First-principles data

With r2SCAN, we obtain for MgPt2 (Fd-3m, cubic) an atomic volume of 17.2 Å^3/atom. Calculations on the Tl_Zn defect in MgZn2Se3 (Cc, monoclinic) with r2SCAN, against HSE06's band edges yield a donor CTL below the CB minimum of 0.95 eV, an acceptor ionization energy ΔE_A from the valence band edge of 2.26 eV and a trap depth of the deepest defect level, relative to the nearest band edge of 0.95 eV. With RPBE, we obtain for A15 Nb3Ga (Pm-3n, cubic) (remark: −2.23 eV and −2.80 eV on other faces) a DFT (RPBE) adsorption energy for N* of -2.61 eV. With r2SCAN, we obtain for Ti2CuSb3 (P-4m2, tetragonal) (remark: the magnetic order is undecided) a maximum local moment m_max of 0.17 Bohr magnetons, a magnetic polarization J of 0.04 T, an absolute DOS spin polarization at E_F of 15 % and an energy by which FM order is favored over the best competing order of 0.0 meV per magnetic atom.